DFT results

crystal	space group	system	theory	remark	result
AlN(0001), with NH2 on three in four of the top Al atoms and NH3 on the rest	-	reaction NH2* + BuSH → SBu* + NH3 (BuSH = butanethiol), 1.00 nm² cell, gas at 10 Pa	transition-state theory on optB88-vdW//r2SCAN+rVV10	r2SCAN+rVV10 missed its lab check on sticking probabilities; the polar slab has an unscreened field; the saddle may be that of another motion	log10 of the net rate per site in s⁻¹, ignoring competing reactions (150 °C) -16.4; log10 of the net rate per site in s⁻¹, ignoring competing reactions (250 °C) -13.3; log10 of the net rate per site in s⁻¹, ignoring competing reactions (350 °C) -11.1; log10 of the net rate per site in s⁻¹, ignoring competing reactions (450 °C) -9.5
an O vacancy in a stack of amorphous SiO2 between W(110) electrodes with 1.8 more O per nm²	-	1.7 Å from the electrode's outer plane at interface 2, at a site bonded to 1 Si + 2 W, 8.8×10¹³ per cm²	r2SCAN meta-GGA	one site in one model	number of Bader electrons that the electrode gains from the defect 0.50; shortest distance across the vacancy, Si-W 2.61 Å
non-crystalline Ta2O5 with 4.7 surface OH groups per square nanometer	-	dimethylbis(methylcyclopentadienyl)hafnium adsorbed, 1.27 nm² supercell	ωB97M-V//r2SCAN+rVV10	not checked against measurements; one patch of a glass that a learned potential made; the slab has a lower form	molecular adsorption energy (negative if bound) -1.55 eV
HF2⁻ attack on a SiH2(OH)-Ge(SiH3)3 cluster representing SiGe with Si–Ge bond rupture in aqueous medium	-	associative pathway, 3 additional explicit waters, etchant concentration 1 mol/L	LC-ωPBE-D3(BJ)/SMD//B3LYP-D4	this method missed its lab check; no saddle was found, so a constrained structure stands in for it	Gibbs energy of the first transition state relative to the separated reactants (Si-F forms, 25 °C) 62.9 kJ/mol
gas-phase reaction Li(Me-amd) + H2O → Li(OH) + HMe-amd	-	Me-amd: N,N'-dimethylacetamidinato	PBE0-D3(BJ)	-	magnitude of the transition state's imaginary frequency 129 cm-1; O-H distance in the transition state (breaking bond) 1.052 Å; Li-N distance in the transition state (breaking bond) 2.284 Å; N-H distance in the transition state (forming bond) 1.544 Å; Li-O distance in the transition state (forming bond) 1.862 Å
α-quartz silica	P3221	native O interstitial, charge +1, spin 1/2, about C1 symmetry, nucleus: Si with 4 O at 1.58 to 1.77 Å, 2.65 Å from the atom with the most spin	r2SCAN on HSE06 geometries	the isotropic part lacks core polarization	isotropic ²⁹Si hyperfine coupling a 15.3 MHz; axial ²⁹Si hyperfine coupling b (A∥ = a + 2b) -0.47 MHz
formation of the ZnH⁺/CF3⁻ ion pair in electron collisions with free ZnH(CF3) molecules	-	-	r2SCAN-D4//ωB97X-D3(BJ)	not checked against measurements	thermochemical threshold energy at 0 K 9.52 eV
non-crystalline HfO2 with 6.7 surface OH groups per square nanometer	-	reaction Hf(NMe2)4 → HfC8H24N4(H)* (in which the surface's O-H bond parts, with what it took from the surface in brackets; Hf(NMe2)4 = tetrakis(dimethylamido)hafnium) at a full inhibitor layer of butylphosphonic acid (bound by BuPO3H2 + OH* → PC4H10O3* + H2O; 3.3 per nm²), less one molecule per cell,, 1.19 nm² supercell, gas pressure 10 Pa	transition-state theory on HSE06-D3(BJ)//r2SCAN+rVV10	not checked against measurements; from a constrained structure, not a true saddle; one patch of a glass that a learned potential made; the product can fall back, so it assumes a further step that takes 1 s; with estimated vibrations	log10 of the net rate per site in s⁻¹, ignoring competing reactions (150 °C) -3.3; log10 of the net rate per site in s⁻¹, ignoring competing reactions (250 °C) -6.7; log10 of the net rate per site in s⁻¹, ignoring competing reactions (350 °C) -8.9